Calculated properties

r2SCAN on r2SCAN+rVV10 geometries run on bare Ru(0001) surface, reacted thiophene (rearranged), surface coverage 0.99 nm⁻² (remark: other products may be lower) finished: work function Φ of the adsorbate/substrate system = 4.37 eV
r2SCAN on r2SCAN+rVV10 geometries run on Mo(110), with half a layer of O in threefold hollows (2×1), intact adsorbed tricarbonyl(1,3-cyclohexadiene)ruthenium, coverage 0.89 per nm² (remark: at best metastable, as a reacted form is lower) finished: work function Φ of the adsorbate/substrate system = 4.10 eV